DFT results

- Na2Sr3Cl8 in C2/m: r²SCAN+rVV10 minimum sodium–chlorine bond distance d_min 2.67 Å, minimum strontium–chlorine bond distance d_min 2.84 Å
- CaRhGe in P21/c: r2SCAN meta-GGA minimum rhodium–germanium bond distance d_min 2.40 Å, minimum calcium–rhodium bond distance d_min 2.97 Å
- Gd3Au4Al2 in C2/m: r2SCAN meta-GGA minimum gold–aluminum bond distance d_min 2.57 Å, minimum gadolinium–gold bond distance d_min 3.01 Å
- Ni2Pd in Fd-3m: r2SCAN meta-GGA distance between nearest nickel atoms 2.34 Å, minimum nickel–palladium bond distance d_min 2.75 Å